Relaxed structures from a DFT study of interstitial H at the coincidence interface of Si-terminated NiSi2(111) with O-terminated α-quartz SiO2(0001)

They can include metastable forms and reference structures, such as a clean host or a free molecule. Learned potentials proposed many of the starting structures, and made any amorphous part.

A periodic cell (HNi37O48Si94), relaxed in r2SCAN with the first 33 atoms held:
180
Lattice="9.52 3.2978 0 -7.616 6.5957 0 -0.1953 -0.3357 27.5296" pbc="T T T"
Si -4.753 6.442 22.61
Si -0.022 7.899 22.603
Si -1.244 3.285 22.786
Si 3.394 4.51 22.949
O 3.27 1.289 23.214
O 0.032 6.485 23.381
O -1.68 4.636 23.582
O -0.311 2.35 23.738
O 7.643 2.522 23.679
O -5.038 5.407 23.823
O 2.839 5.8 23.769
O 3.867 3.497 24.172
Si -0.934 5.776 24.534
Si 3.783 1.877 24.675
Si 0.15 2.378 25.323
Si 2.154 5.787 25.291
Si 0.15 8.963 25.319
Si -5.512 5.615 25.396
Si 5.957 5.669 25.535
Ni -1.815 7.686 25.906
Ni 2.075 1.288 26.141
Ni 4.016 4.518 26.146
Ni 0.282 4.607 26.116
Ni 2.062 7.893 26.2
Ni -1.741 1.216 26.251
Ni -3.65 4.499 26.314
Si 5.871 3.309 26.742
Si 0.188 0.184 26.756
Si 2.116 3.443 26.841
Si -1.652 3.479 26.819
Si -3.659 6.703 26.821
Si 3.953 6.721 26.774
Si 0.157 6.785 26.802
Si -1.549 8.131 0.721
Si 4.196 4.816 0.845
Si 0.423 4.884 0.848
Si -1.513 1.582 0.926
Si 2.297 1.591 0.86
Si 2.287 8.181 0.897
Si -3.373 4.903 0.964
Ni 6.103 3.725 1.635
Ni 4.212 7.037 1.635
Ni 0.394 0.49 1.698
Ni -1.469 3.777 1.719
Ni 2.304 3.774 1.728
Ni -3.42 7.092 1.711
Ni 0.368 7.086 1.673
Si 4.203 2.671 2.436
Si 6.122 5.947 2.392
Si -5.325 5.96 2.401
Si -1.507 5.987 2.433
Si 2.283 5.983 2.398
Si 0.391 9.27 2.409
Si 0.412 2.672 2.452
Si 0.387 0.479 4.008
Si -1.494 3.782 4.015
Si 2.306 3.767 4.015
Si 6.096 3.764 3.954
Si -3.414 7.068 4
Si 0.392 7.081 3.976
Si 4.2 7.06 3.963
Ni -5.324 5.948 4.743
Ni 2.293 5.985 4.737
Ni 6.105 5.967 4.724
Ni 0.381 9.278 4.747
Ni 0.401 2.672 4.794
Ni 4.212 2.662 4.775
Ni -1.501 5.981 4.772
Si 2.306 1.533 5.532
Si -1.537 1.585 5.529
Si -3.415 4.862 5.517
Si 0.42 4.891 5.542
Si 4.198 4.88 5.486
Si -1.502 8.169 5.548
Si 2.291 8.169 5.521
Si 4.206 2.618 7.094
Si 0.397 2.666 7.11
Si -1.465 5.995 7.101
Si 2.387 6.03 7.149
Si 6.013 6.019 7.139
Si 0.363 9.285 7.082
Si -5.317 5.848 7.168
Ni 4.193 4.771 7.737
Ni 2.297 1.524 7.819
Ni -1.546 1.588 7.817
Ni -3.323 4.912 7.789
Ni 0.438 4.888 7.834
Ni 2.211 8.213 7.791
Ni -1.497 8.168 7.88
Si -1.493 3.779 8.546
Si 0.37 0.465 8.579
Si 2.315 3.746 8.568
Si 6.079 3.777 8.6
Si -3.4 7.051 8.607
Si 0.414 7.086 8.649
Ni 4.195 7.061 8.84
Si 4.175 5.062 10.045
Si -1.51 1.507 10.15
Si 2.35 1.567 10.157
Si -3.525 4.758 10.155
Si 0.384 4.918 10.18
Si 2.473 8.112 10.166
Si -1.487 8.199 10.285
Ni 0.452 0.463 10.832
Ni -1.5 3.734 10.775
Ni 2.298 3.828 10.823
Ni 6.005 3.829 10.858
Ni -3.378 6.986 10.862
Ni 0.463 7.159 10.922
Ni 4.259 7.12 11.438
Si 4.131 2.583 11.585
Si 0.439 2.664 11.554
Si -1.429 5.967 11.646
Si 7.987 2.795 11.736
Si 6.208 5.949 11.719
Si 2.196 5.964 11.694
Si -5.298 6.054 11.706
Ni 4.074 4.885 12.46
Si -1.35 3.037 13.07
Si 4.075 6.906 13.633
Si 3.687 2.839 13.813
Si 8.035 4.064 13.782
Si -0.93 5.212 13.851
H 4.178 4.364 13.988
O 2.877 7.665 14.449
O 2.221 2.917 14.53
O 0.571 5.043 14.521
O -0.212 0.182 14.631
O 4.657 1.923 14.737
O 6.766 4.28 14.827
O 5.232 6.61 14.761
O -1.781 6.102 14.893
Si 1.351 3.948 15.446
Si 2.126 8.732 15.424
Si 6.05 5.5 15.644
Si -2.597 7.25 15.673
O 0.77 8.088 16.024
O -3.94 6.54 16.188
O 0.294 3.051 16.294
O -2.348 3.069 16.415
O 2.362 4.767 16.415
O 5.009 4.753 16.62
O -6.429 5.849 16.638
O -1.708 7.808 16.895
Si -0.992 3.209 17.285
Si -4.998 6.128 17.323
Si -0.189 8.154 17.328
Si 3.62 4.633 17.437
O -0.865 4.673 17.943
O 7.45 3.008 18.033
O 3.547 3.19 18.147
O -4.526 4.775 18.086
O 2.461 0.757 18.351
O -1.04 2.09 18.437
O 0.312 7.026 18.365
O 3.589 5.83 18.509
Si -0.316 5.711 19.058
Si 3.013 2.04 19.153
Si 7.884 4.074 19.17
Si 4.255 7.137 19.191
O 3.072 8.004 19.832
O 0.891 5.078 19.931
O -1.606 6.133 19.922
O 1.747 2.595 19.982
O -0.453 0.193 20.076
O 4.256 1.588 20.078
O 6.598 4.419 20.103
O -4.192 3.386 20.308
Si 1.116 3.778 20.878
Si -2.468 7.096 20.88
Si 2.308 8.977 20.855
Si 5.878 5.422 21.162
O -0.363 3.468 21.44
O -3.476 6.089 21.671
O -6.118 6.473 21.742
O 1.282 8.037 21.674
O -1.424 7.953 21.783
O 4.62 4.749 21.932
O 2.135 3.991 22.099
O -2.607 2.571 22.309

A slab (HNi37O48Si94), relaxed in r2SCAN with the first 33 atoms held:
180
Lattice="9.52 3.2978 0 -7.616 6.5957 0 0 0 39.83" pbc="T T F"
Si -4.753 6.442 14.971
Si -0.022 7.899 14.964
Si -1.244 3.285 15.147
Si 3.394 4.51 15.31
O 3.27 1.289 15.575
O 0.032 6.485 15.743
O -1.68 4.636 15.944
O 0.027 9.118 16.041
O -0.311 2.35 16.1
O 2.839 5.8 16.13
O -5.038 5.407 16.185
O 3.867 3.497 16.533
Si -0.934 5.776 16.896
Si 3.783 1.877 17.036
Si 0.15 2.378 17.685
Si 2.154 5.787 17.652
Si 0.15 8.963 17.681
Si -5.512 5.615 17.757
Si 5.957 5.669 17.897
Ni -1.815 7.686 18.267
Ni 2.075 1.288 18.502
Ni 4.016 4.518 18.508
Ni 0.282 4.607 18.478
Ni 7.779 4.514 18.612
Ni 2.062 7.893 18.561
Ni -3.65 4.499 18.675
Si 0.188 0.184 19.118
Si 5.871 3.309 19.104
Si 3.953 6.721 19.136
Si 2.116 3.443 19.202
Si -1.652 3.479 19.181
Si -3.659 6.703 19.183
Si 0.157 6.785 19.164
O 6.501 5.005 6.49
O -1.653 6.473 6.513
O 2.998 8.054 6.514
O 1.881 3.207 6.586
O 7.27 3.972 7.466
O 2.554 2.16 7.615
O 3.389 6.952 7.627
O -1.045 5.505 7.652
Si 6.283 5.105 8.088
Si -2.117 6.664 8.052
Si 2.558 8.285 8.053
Si 1.562 3.325 8.167
O -3.589 6.284 8.527
O 1.033 8.226 8.506
O 0.142 2.897 8.762
O 4.917 4.628 8.762
O -2.544 2.996 8.939
O -6.204 6.04 8.999
O -1.565 7.87 8.967
O 2.236 4.485 9.068
Si -4.747 6.307 9.645
Si -0.12 8.196 9.626
Si -1.129 3.178 9.718
Si 3.677 4.712 9.787
O -0.967 4.666 10.322
O 2.782 1.156 10.358
O 7.369 3.018 10.397
O 3.719 6.161 10.494
O -4.415 5.134 10.718
O 0.252 7.018 10.674
O -1.155 2.115 10.937
O 3.824 3.549 10.905
Si -0.331 5.699 11.396
Si 3.158 2.209 11.52
Si 4.379 7.225 11.517
Si 7.896 4.008 11.568
O 0.893 5.053 12.241
O 1.784 2.586 12.3
O 9.187 3.369 12.278
O -1.57 6.126 12.329
O 3.167 7.839 12.364
O 4.255 1.546 12.486
O 5.446 6.515 12.501
O 6.699 4.23 12.646
Si 1.13 3.763 13.204
Si 2.354 8.923 13.213
Si -2.459 7.067 13.272
Si 5.918 5.351 13.52
O -0.338 3.455 13.809
O 1.263 8.059 14.029
O -3.473 6.055 14.055
O -6.123 6.482 14.11
O -1.444 7.94 14.19
O 4.629 4.771 14.313
O 2.153 3.996 14.429
O -2.617 2.6 14.675
Si -1.744 7.787 20.62
Si 0.229 4.542 20.742
Si 4.004 4.474 20.738
Si 2.106 1.247 20.753
Si 7.82 4.533 20.819
Si 2.095 7.835 20.788
Si -3.57 4.549 20.857
Ni 5.911 3.386 21.524
Ni 4.014 6.689 21.529
Ni 0.206 0.144 21.589
Ni -1.665 3.431 21.599
Ni 2.11 3.436 21.615
Ni -3.618 6.738 21.598
Ni 0.176 6.745 21.566
Si 0.218 2.33 22.328
Si 4.008 2.325 22.3
Si -5.518 5.609 22.295
Si -1.698 5.639 22.311
Si 2.086 5.639 22.293
Si 5.929 5.608 22.276
Si 0.2 8.931 22.295
Si 5.904 3.423 23.845
Si 0.203 0.136 23.901
Si -1.684 3.437 23.895
Si 2.115 3.428 23.904
Si -3.607 6.705 23.888
Si 0.202 6.745 23.873
Si 4.004 6.708 23.858
Ni 4.019 2.304 24.627
Ni -5.511 5.587 24.643
Ni -1.686 5.631 24.643
Ni 2.092 5.644 24.646
Ni 5.916 5.628 24.608
Ni 0.192 8.951 24.633
Ni 0.211 2.339 24.666
Si 4.008 4.527 25.347
Si 2.108 1.187 25.391
Si -3.592 4.519 25.416
Si 7.799 4.557 25.424
Si -1.69 7.823 25.409
Si 2.089 7.831 25.422
Si 0.223 4.542 25.451
Si 4.007 2.248 26.947
Si 0.203 2.33 26.989
Si -1.641 5.636 26.973
Si 5.82 5.683 27.028
Si 0.18 8.97 26.969
Si -5.509 5.466 27.069
Si 2.197 5.685 27.067
Ni 4.011 4.392 27.587
Ni 2.088 1.157 27.662
Ni -3.477 4.571 27.698
Ni 7.802 4.582 27.719
Ni -1.672 7.821 27.714
Ni 1.989 7.88 27.704
Ni 0.233 4.531 27.764
Si 2.124 3.377 28.428
Si 0.181 0.128 28.502
Si 5.906 3.438 28.453
Si -3.595 6.727 28.467
Si -1.676 3.441 28.58
Si 0.209 6.72 28.568
Ni 3.999 6.704 28.618
Si 3.969 4.675 29.859
Si 2.117 1.205 29.994
Si -3.769 4.438 30.012
Si 2.249 7.734 30.049
Si 0.189 4.535 30.14
Si 7.85 4.49 30.055
Si -1.677 7.837 30.071
Ni 2.11 3.407 30.654
Ni 5.886 3.443 30.686
Ni -3.6 6.682 30.724
Ni 0.248 0.099 30.778
Ni -1.721 3.39 30.923
Ni 0.23 6.749 30.856
Ni 3.967 6.628 31.145
Si 3.948 2.183 31.517
Si -5.501 5.694 31.621
Si -1.694 5.699 31.552
Si 0.194 8.962 31.612
Si 0.348 2.232 31.748
Si 5.944 5.592 31.669
Si 1.986 5.521 31.797
Ni 4.091 4.269 32.164
Si 2.039 3.514 33.133
Si -1.561 2.156 33.167
Si 6.31 3.59 33.162
Si -2.431 4.271 33.225
Si 4.721 7.394 33.151
H 4.088 7.011 34.436

A slab (HNi37O48Si94), relaxed in r2SCAN with the first 33 atoms held:
180
Lattice="9.52 3.2978 0 -7.616 6.5957 0 0 0 39.83" pbc="T T F"
Si -4.753 6.442 14.971
Si -0.022 7.899 14.964
Si -1.244 3.285 15.147
Si 3.394 4.51 15.31
O 3.27 1.289 15.575
O 0.032 6.485 15.743
O -1.68 4.636 15.944
O 0.027 9.118 16.041
O -0.311 2.35 16.1
O 2.839 5.8 16.13
O -5.038 5.407 16.185
O 3.867 3.497 16.533
Si -0.934 5.776 16.896
Si 3.783 1.877 17.036
Si 0.15 2.378 17.685
Si 2.154 5.787 17.652
Si 0.15 8.963 17.681
Si -5.512 5.615 17.757
Si 5.957 5.669 17.897
Ni -1.815 7.686 18.267
Ni 2.075 1.288 18.502
Ni 4.016 4.518 18.508
Ni 0.282 4.607 18.478
Ni 7.779 4.514 18.612
Ni 2.062 7.893 18.561
Ni -3.65 4.499 18.675
Si 0.188 0.184 19.118
Si 5.871 3.309 19.104
Si 3.953 6.721 19.136
Si 2.116 3.443 19.202
Si -1.652 3.479 19.181
Si -3.659 6.703 19.183
Si 0.157 6.785 19.164
O 6.503 5.013 6.497
O -1.652 6.474 6.519
O 3.003 8.059 6.521
O 1.881 3.209 6.594
O 7.273 3.978 7.47
O 2.555 2.161 7.621
O 3.388 6.953 7.631
O -1.046 5.504 7.657
Si 6.285 5.107 8.096
Si -2.118 6.663 8.057
Si 2.558 8.286 8.06
Si 1.563 3.324 8.176
O -3.591 6.284 8.53
O 1.032 8.228 8.507
O 0.143 2.894 8.771
O 4.918 4.627 8.769
O -2.543 2.997 8.95
O -6.204 6.036 9.011
O -1.566 7.868 8.976
O 2.237 4.484 9.078
Si -0.12 8.199 9.63
Si -1.127 3.18 9.727
Si -4.745 6.308 9.651
Si 3.679 4.713 9.794
O -0.96 4.669 10.327
O 2.785 1.159 10.361
O 7.369 3.024 10.396
O 3.723 6.163 10.499
O -4.41 5.137 10.726
O 0.257 7.025 10.681
O -1.155 2.12 10.948
O 3.828 3.552 10.914
Si -0.328 5.705 11.401
Si 3.157 2.212 11.524
Si 4.386 7.225 11.521
Si 7.899 4.008 11.572
O 1.779 2.59 12.298
O 9.192 3.364 12.273
O 0.895 5.061 12.25
O -1.572 6.131 12.329
O 3.176 7.835 12.375
O 4.248 1.548 12.497
O 5.456 6.513 12.501
O 6.704 4.224 12.654
Si 1.129 3.765 13.207
Si 2.356 8.921 13.215
Si -2.461 7.068 13.276
Si 5.921 5.348 13.523
O -0.341 3.456 13.807
O 1.263 8.058 14.028
O -3.473 6.052 14.056
O -6.124 6.486 14.112
O -1.445 7.941 14.193
O 4.627 4.771 14.31
O 2.151 3.993 14.433
O -2.619 2.597 14.681
Si -1.744 7.786 20.622
Si 0.225 4.538 20.739
Si 4.001 4.474 20.739
Si 2.105 1.244 20.752
Si 7.813 4.53 20.818
Si 2.096 7.834 20.787
Si -3.568 4.546 20.857
Ni 5.904 3.384 21.532
Ni 4.016 6.691 21.532
Ni 0.201 0.143 21.586
Ni -1.666 3.425 21.605
Ni 2.105 3.434 21.611
Ni -3.618 6.735 21.601
Ni 0.176 6.741 21.559
Si 0.218 2.326 22.334
Si 3.999 2.322 22.304
Si -5.523 5.611 22.296
Si -1.698 5.636 22.31
Si 2.087 5.637 22.29
Si 5.926 5.606 22.283
Si 0.197 8.925 22.289
Si 0.195 0.136 23.898
Si -1.685 3.426 23.902
Si 2.108 3.426 23.9
Si 5.892 3.419 23.852
Si -3.607 6.702 23.892
Si 0.202 6.74 23.866
Si 4.005 6.713 23.862
Ni 4 2.299 24.632
Ni -5.52 5.599 24.644
Ni -1.678 5.622 24.641
Ni 2.098 5.645 24.636
Ni 5.91 5.623 24.623
Ni 0.184 8.941 24.623
Ni 0.214 2.33 24.679
Si 2.099 1.183 25.437
Si -3.6 4.525 25.4
Si 0.235 4.537 25.448
Si 3.999 4.519 25.353
Si 7.8 4.546 25.414
Si -1.703 7.819 25.395
Si 2.086 7.83 25.417
Si 3.977 2.248 26.956
Si 0.204 2.32 27.005
Si -1.634 5.626 26.97
Si 5.805 5.691 27.044
Si 0.161 8.958 26.958
Si -5.522 5.489 27.073
Si 2.198 5.69 27.058
Ni 3.991 4.39 27.594
Ni 2.072 1.17 27.74
Ni -3.494 4.599 27.666
Ni 7.794 4.562 27.701
Ni -1.707 7.812 27.685
Ni 1.978 7.887 27.696
Ni 0.266 4.519 27.76
Si 5.892 3.428 28.427
Si 0.167 0.125 28.529
Si -1.687 3.44 28.486
Si 2.137 3.379 28.525
Si -3.607 6.723 28.515
Si 0.184 6.723 28.523
Ni 3.994 6.706 28.582
Si 3.955 4.682 29.869
Si -3.707 4.434 29.995
Si 2.268 7.698 30.034
Si -1.728 7.842 30.037
Si 2.109 1.195 30.119
Si 0.207 4.519 30.122
Si 7.835 4.452 30.056
Ni 5.845 3.475 30.644
Ni -1.698 3.348 30.741
Ni 2.133 3.411 30.807
Ni -7.401 6.614 30.808
Ni -3.625 6.692 30.793
Ni 0.16 6.744 30.791
Ni 4.065 6.647 31.103
Si 0.231 2.218 31.535
Si -1.749 5.59 31.532
Si 0.138 8.92 31.604
Si -5.476 5.584 31.67
Si 1.974 5.707 31.7
Si 4.177 2.176 31.753
Si 6.075 5.518 31.797
Ni 4.053 4.409 32.219
Si 6.028 3.25 33.08
Si -2.21 3.884 33.091
Si 1.967 3.95 33.164
Si 4.654 6.965 33.349
Si -0.107 2.918 33.728
H -0.045 2.008 34.903

A slab (Ni37O48Si94), relaxed in r2SCAN with the first 33 atoms held:
179
Lattice="9.52 3.2978 0 -7.616 6.5957 0 0 0 39.83" pbc="T T F"
Si -4.753 6.442 14.971
Si -0.022 7.899 14.964
Si -1.244 3.285 15.147
Si 3.394 4.51 15.31
O 3.27 1.289 15.575
O 0.032 6.485 15.743
O -1.68 4.636 15.944
O 0.027 9.118 16.041
O -0.311 2.35 16.1
O 2.839 5.8 16.13
O -5.038 5.407 16.185
O 3.867 3.497 16.533
Si -0.934 5.776 16.896
Si 3.783 1.877 17.036
Si 0.15 2.378 17.685
Si 2.154 5.787 17.652
Si 0.15 8.963 17.681
Si -5.512 5.615 17.757
Si 5.957 5.669 17.897
Ni -1.815 7.686 18.267
Ni 2.075 1.288 18.502
Ni 4.016 4.518 18.508
Ni 0.282 4.607 18.478
Ni 7.779 4.514 18.612
Ni 2.062 7.893 18.561
Ni -3.65 4.499 18.675
Si 0.188 0.184 19.118
Si 5.871 3.309 19.104
Si 3.953 6.721 19.136
Si 2.116 3.443 19.202
Si -1.652 3.479 19.181
Si -3.659 6.703 19.183
Si 0.157 6.785 19.164
O 6.501 5.012 6.495
O -1.652 6.471 6.517
O 3 8.056 6.518
O 1.879 3.212 6.59
O 7.269 3.977 7.469
O 2.551 2.164 7.618
O 3.39 6.951 7.627
O -1.045 5.502 7.655
Si 6.28 5.107 8.094
Si -2.116 6.659 8.056
Si 2.559 8.283 8.058
Si 1.559 3.327 8.172
O -3.589 6.28 8.529
O 1.034 8.221 8.51
O 0.138 2.898 8.766
O 4.912 4.629 8.764
O -2.548 2.997 8.949
O -6.204 6.035 9.007
O -1.565 7.865 8.974
O 2.233 4.487 9.075
Si -4.746 6.307 9.649
Si -0.12 8.195 9.631
Si -1.131 3.179 9.724
Si 3.675 4.714 9.791
O -0.967 4.667 10.327
O 2.784 1.159 10.356
O 7.369 3.019 10.398
O 3.721 6.164 10.496
O -4.413 5.138 10.727
O 0.254 7.02 10.682
O -1.154 2.116 10.942
O 3.824 3.552 10.912
Si -0.329 5.699 11.401
Si 3.159 2.209 11.521
Si 4.384 7.224 11.521
Si 7.899 4.006 11.571
O 0.898 5.051 12.243
O 1.785 2.582 12.303
O 9.193 3.364 12.274
O -1.566 6.122 12.338
O 3.173 7.833 12.375
O 4.257 1.544 12.486
O 5.453 6.51 12.499
O 6.705 4.225 12.653
Si 1.131 3.76 13.206
Si 2.356 8.921 13.215
Si -2.458 7.066 13.275
Si 5.921 5.348 13.522
O -0.339 3.454 13.808
O 1.263 8.058 14.028
O -3.474 6.054 14.055
O -6.124 6.484 14.111
O -1.446 7.941 14.193
O 4.628 4.77 14.311
O 2.152 3.994 14.433
O -2.619 2.599 14.679
Si -1.746 7.787 20.622
Si 0.225 4.537 20.738
Si 4 4.474 20.739
Si 2.102 1.245 20.752
Si 7.812 4.531 20.818
Si 2.094 7.834 20.787
Si -3.57 4.546 20.857
Ni 5.903 3.385 21.533
Ni 4.014 6.692 21.532
Ni 0.198 0.144 21.586
Ni -1.667 3.427 21.605
Ni 2.104 3.434 21.613
Ni -3.621 6.736 21.601
Ni 0.173 6.741 21.558
Si 0.216 2.326 22.334
Si 3.999 2.322 22.307
Si -5.525 5.612 22.296
Si -1.7 5.637 22.311
Si 2.085 5.638 22.289
Si 5.925 5.607 22.282
Si 0.195 8.925 22.29
Si 0.192 0.137 23.898
Si -1.685 3.429 23.902
Si 2.107 3.426 23.902
Si 5.891 3.42 23.853
Si -3.611 6.703 23.892
Si 0.198 6.74 23.865
Si 4.003 6.715 23.862
Ni 4.001 2.299 24.636
Ni -5.525 5.599 24.644
Ni -1.684 5.626 24.643
Ni 2.095 5.648 24.634
Ni 5.91 5.628 24.621
Ni 0.181 8.938 24.623
Ni 0.213 2.331 24.679
Si 3.998 4.523 25.346
Si 2.098 1.183 25.438
Si -3.605 4.528 25.402
Si 0.23 4.539 25.443
Si 7.798 4.545 25.408
Si -1.704 7.82 25.406
Si 2.082 7.83 25.423
Si 0.202 2.324 27.005
Si 3.977 2.25 26.96
Si -1.64 5.631 26.973
Si 5.807 5.697 27.041
Si 0.157 8.959 26.96
Si -5.525 5.493 27.075
Si 2.2 5.698 27.056
Ni 3.995 4.398 27.581
Ni 2.071 1.169 27.738
Ni -3.499 4.605 27.67
Ni 7.792 4.56 27.69
Ni -1.708 7.814 27.705
Ni 1.974 7.894 27.705
Ni 0.264 4.529 27.75
Si 5.889 3.438 28.432
Si 0.162 0.137 28.539
Si -1.688 3.439 28.474
Si 2.137 3.385 28.501
Si -3.614 6.727 28.53
Si 0.185 6.729 28.533
Ni 3.991 6.712 28.584
Si 3.957 4.69 29.86
Si -3.706 4.441 30.005
Si 7.829 4.455 30.049
Si 2.265 7.715 30.041
Si 2.093 1.202 30.125
Si 0.192 4.521 30.106
Si -1.731 7.852 30.06
Ni 5.829 3.496 30.649
Ni -1.702 3.336 30.721
Ni 2.124 3.419 30.768
Ni -7.41 6.638 30.821
Ni -3.628 6.702 30.811
Ni 0.16 6.744 30.805
Ni 4.07 6.655 31.104
Si -1.758 5.575 31.537
Si 0.222 2.292 31.601
Si 0.119 8.94 31.604
Si -5.485 5.596 31.685
Si 1.991 5.714 31.682
Si 4.148 2.196 31.755
Si 6.07 5.532 31.841
Ni 3.976 4.41 32.23
Si 6.006 3.296 33.079
Si -1.994 3.784 33.069
Si 1.814 3.874 33.078
Si 4.674 6.977 33.34
Si -0.01 2.599 33.951

A slab (HNi37O48Si94), relaxed in r2SCAN with the first 33 atoms held:
180
Lattice="9.52 3.2978 0 -7.616 6.5957 0 0 0 39.83" pbc="T T F"
Si -4.753 6.442 14.971
Si -0.022 7.899 14.964
Si -1.244 3.285 15.147
Si 3.394 4.51 15.31
O 3.27 1.289 15.575
O 0.032 6.485 15.743
O -1.68 4.636 15.944
O 0.027 9.118 16.041
O -0.311 2.35 16.1
O 2.839 5.8 16.13
O -5.038 5.407 16.185
O 3.867 3.497 16.533
Si -0.934 5.776 16.896
Si 3.783 1.877 17.036
Si 0.15 2.378 17.685
Si 2.154 5.787 17.652
Si 0.15 8.963 17.681
Si -5.512 5.615 17.757
Si 5.957 5.669 17.897
Ni -1.815 7.686 18.267
Ni 2.075 1.288 18.502
Ni 4.016 4.518 18.508
Ni 0.282 4.607 18.478
Ni 7.779 4.514 18.612
Ni 2.062 7.893 18.561
Ni -3.65 4.499 18.675
Si 0.188 0.184 19.118
Si 5.871 3.309 19.104
Si 3.953 6.721 19.136
Si 2.116 3.443 19.202
Si -1.652 3.479 19.181
Si -3.659 6.703 19.183
Si 0.157 6.785 19.164
O 6.503 5.008 6.5
O -1.656 6.463 6.52
O 3.001 8.059 6.522
O 1.877 3.205 6.594
O 7.269 3.971 7.474
O 2.552 2.158 7.621
O 3.388 6.953 7.631
O -1.05 5.496 7.66
Si 6.282 5.101 8.098
Si -2.121 6.655 8.058
Si 2.556 8.284 8.061
Si 1.559 3.321 8.175
O -3.594 6.277 8.532
O 1.03 8.223 8.508
O 0.14 2.89 8.772
O 4.913 4.624 8.767
O -2.546 2.989 8.955
O -6.208 6.035 9.013
O -1.569 7.862 8.974
O 2.233 4.481 9.077
Si -0.123 8.193 9.63
Si -1.129 3.172 9.73
Si -4.749 6.305 9.653
Si 3.674 4.712 9.793
O -0.965 4.662 10.331
O 2.784 1.159 10.358
O 7.364 3.017 10.397
O 3.718 6.165 10.494
O -4.417 5.137 10.732
O 0.253 7.018 10.68
O -1.153 2.111 10.95
O 3.824 3.553 10.916
Si -0.329 5.697 11.401
Si 3.158 2.21 11.524
Si 4.389 7.216 11.523
Si 7.904 3.997 11.572
O 0.898 5.053 12.246
O 1.783 2.583 12.303
O 9.204 3.346 12.256
O -1.567 6.123 12.336
O 3.188 7.816 12.397
O 4.255 1.544 12.489
O 5.467 6.493 12.485
O 6.719 4.211 12.666
Si 1.13 3.761 13.207
Si 2.361 8.914 13.216
Si -2.459 7.065 13.275
Si 5.926 5.339 13.522
O -0.34 3.454 13.808
O 1.261 8.059 14.027
O -3.474 6.052 14.055
O -6.125 6.486 14.112
O -1.446 7.94 14.194
O 4.628 4.769 14.309
O 2.151 3.993 14.434
O -2.619 2.598 14.68
Si -1.744 7.788 20.619
Si 0.228 4.542 20.742
Si 4.001 4.474 20.738
Si 2.104 1.247 20.753
Si 7.818 4.536 20.819
Si 2.095 7.836 20.788
Si -3.57 4.548 20.857
Ni 5.908 3.388 21.521
Ni 4.013 6.689 21.528
Ni 0.203 0.145 21.589
Ni -1.666 3.434 21.603
Ni 2.106 3.434 21.619
Ni -3.62 6.737 21.594
Ni 0.176 6.746 21.563
Si 0.214 2.329 22.333
Si 4.008 2.323 22.299
Si -5.52 5.609 22.294
Si -1.699 5.644 22.311
Si 2.085 5.64 22.293
Si 5.926 5.609 22.279
Si 0.196 8.932 22.294
Si 5.901 3.427 23.84
Si 0.197 0.136 23.901
Si -1.685 3.444 23.9
Si 2.111 3.421 23.909
Si -3.61 6.703 23.883
Si 0.206 6.748 23.87
Si 4.003 6.708 23.858
Ni 4.02 2.298 24.624
Ni -5.515 5.584 24.641
Ni -1.683 5.646 24.642
Ni 2.095 5.64 24.645
Ni 5.915 5.634 24.612
Ni 0.183 8.953 24.63
Ni 0.2 2.334 24.676
Si 4.011 4.519 25.345
Si 2.106 1.185 25.388
Si -3.587 4.528 25.413
Si 0.22 4.544 25.445
Si 7.787 4.554 25.436
Si -1.69 7.83 25.428
Si 2.08 7.832 25.414
Si 4.008 2.235 26.943
Si 0.189 2.32 26.995
Si -1.63 5.655 26.973
Si 5.812 5.693 27.031
Si 0.161 8.975 26.967
Si -5.512 5.458 27.064
Si 2.203 5.682 27.062
Ni 4.018 4.368 27.581
Ni 2.085 1.153 27.657
Ni -3.457 4.594 27.691
Ni 7.777 4.571 27.742
Ni 1.964 7.884 27.69
Ni 0.233 4.527 27.751
Ni -1.675 7.835 27.757
Si 2.12 3.371 28.415
Si 0.18 0.13 28.49
Si 5.895 3.44 28.524
Si -3.6 6.738 28.487
Ni 4.007 6.701 28.503
Si -1.677 3.44 28.572
Si 0.201 6.713 28.577
Si 3.956 4.682 29.819
Si 2.134 1.207 29.996
Si -3.744 4.466 29.988
Si 2.233 7.747 30.003
Si 0.165 4.529 30.123
Si 7.845 4.467 30.072
Si -1.697 7.848 30.125
Ni 2.085 3.426 30.634
Ni 0.274 0.096 30.761
Ni 5.866 3.445 30.813
Ni -3.614 6.709 30.75
Ni -1.714 3.356 30.908
Ni 0.211 6.725 30.875
Ni 3.957 6.677 31.004
Si 3.89 2.236 31.632
Si -5.478 5.62 31.645
Si -1.736 5.662 31.557
Si 0.289 8.907 31.587
Si 0.396 2.216 31.731
Si 5.913 5.687 31.691
Si 1.968 5.517 31.763
Ni 4.011 4.476 32.095
Si 6.673 3.682 33.015
Si 2.142 3.385 33.117
Si -1.443 2.314 33.195
Si -2.669 4.237 33.17
Si 4.427 7.094 33.305
H 6.045 3.267 34.291
